Calculated properties

With PBEsol, we obtain for RuRbKS2Cl4 (I-4m2) a heat of formation of -0.92 eV/atom.
With PET-OMAD-S (machine-learned potential), we obtain for BaCu2GaS4 (I-42m) a heat of formation of -0.85 eV/atom.
Calculations on VAlO4 (F-43m) (under biaxial strain of +2% in the (001) plane, other dimensions fixed) with BLYP+U yield a calculated bandgap energy of 3.08 eV.
With PBEsol, we obtain for Rh2RuLaB (P4/mmm) (keeping the ScRuRh2B lattice) an average DOS within approximately ±0.2 eV of the Fermi level of 0.626 states/eV per atom, a direction-averaged Drude plasma frequency of 5.169 eV, an ω_p (basal plane) of 4.909 eV, a c-axis Drude plasma frequency of 5.654 eV, a direction-averaged resistivity scaling figure of merit (ρ_0λ) of 9.851 10⁻¹⁶ Ω m² and a resistivity–mean free path product in the basal plane of 10.98 10⁻¹⁶ Ω m².
Calculations on BiIn2LaTe4 (P2/m) (+1.2% (001) biaxial strain) with r2SCAN yield a unit cell dimension a of 8.069 angstrom, a b lattice parameter of 4.646 angstrom, a c lattice constant of 8.184 angstrom, a ρ of 6.232 g/cm3, a mean nearest-neighbour (NN) spacing of 3.261 angstrom and a minimum first-shell distance around Te of 3.213 angstrom.
With PBEsol, we obtain for Ti2Cs2O5 (C2/m) a heat of formation of -2.73 eV/atom.
Calculations on Ga2InScN4 (P3m1) (P = 4.5 GPa) with CAM-B3LYP yield a calculated bandgap energy of 5.31 eV.
With LDA, we obtain for VBi2O5 (Cmc2_1) (remark: doubtful) a mean atomic volume of 14.7 Å³ per atom.